La substituting for Ti in amorphous TiN, mean over sites / PBEsol on r2SCAN geometries (remark: not checked against measurements; a learned potential made the glass) / E_sub (vs. bulk La and bulk Ti) 1.81 eV